DFT results

Rh₅Cr(101̄0) slab in P6̄2m, 4.0 Å film; LDA+SOC; work function: 4.82 eV
tetragonal scheelite bismuth orthovanadate; MACE-MPA-0+D3(BJ) (machine-learned potential); shear modulus (Hill average): 49.34 GPa; Young's modulus (Hill average): 132.1 GPa; elastic constant C11: 204.6 GPa; elastic constant C12: 114.5 GPa; elastic constant C13: 98.61 GPa; elastic constant C33: 195.0 GPa
Ni₂Pd₈Fe in C2/m; HSE12s (remark: doubtful: the cells may be in different spin or electronic states, so their differences needn't come from the stated change); density of states within about 0.4 eV of the Fermi level: 0.316 states/eV per atom; spin polarisation near the Fermi level: -37.32 %; largest spin moment on one atom: 3.747 μB
BaCo2Ga5 in Immm; DFT-PBEsol; volume: 17.9 Å³/atom
Ca2MgZn3 in P63/mmc, Cu substituting for Mg, 1 in 6; DFT (r2SCAN); lattice constant a: 5.680 Å; lattice constant c: 9.057 Å; mean distance from the doped site to its 6 nearest neighbours: 2.699 Å; change in volume per atom: -2.103 %
SrBaLi₂Sb₂ in P3̄m1; DFT-PBEsol; calculated band gap: 0.47 eV
Pd2In3 in P-3m1, Ca substituting for In (11-fold site), 1 in 18; PET-OMAD-S (machine-learned potential); substitution energy: -0.33 eV
PtZnIn in F-43m, (110) surface, 6.5 Å film; DFT-PBEsol; density of states within about 0.2 eV of the Fermi level: 0.494 states/eV per atom
HfSnGe₂O₇ in C2, neutral interstitial F atom (Fᵢ), 33-atom cell; DFT (r2SCAN); net spin moment of the cell: 1 μB; largest spin moment on one atom: 0.226 μB
Mg2Cd2S3Se in Cm; DFT-PBEsol; elastic Debye temperature: 240.2 K
palladium(IV) fluoride in Cmce, two-dimensional (2D) nanosheet, 3 layers; rev-vdW-DF2; density of states within about 0.2 eV of the Fermi level: 0.554 states/eV per atom
Sn₂Zn₂AsSb₃ in C2, Te-for-Sb substitution (Te_{Sb}) (site 1 of 2), 1 in 12; PET-OMat-S (machine-learned potential); substitution energy: -0.29 eV
Ga₃FeNb₂(101̄0) slab in P6₃/mmc, 13.1 Å film; DFT (r2SCAN); net magnetic moment: 0.31 μB/atom
GeSeTe in P3m1, two-dimensional (2D) nanosheet, 3 layers; HSE06+D3(BJ); calculated band gap: 0.00 eV
ZnPt₂Rh, (100) surface slab, about 8 Å thick ({110} on the underlying tetragonal axes), with Ir for the outermost Pt; DFT-PBEsol; density of states within about 0.2 eV of the Fermi level: 1.199 states/eV per atom
AlFeMn₂ in F4̄3m, neutral Al antisite on the Mn site (Al_{Mn}) (next to 4 Fe and 4 Mn), 32-atom cell; DFT-PBEsol (remark: doubtful: a reported test of magnetic order or of stability may not show what is said of it); net spin moment of the cell: 4.236 μB; largest spin moment on one atom: 2.312 μB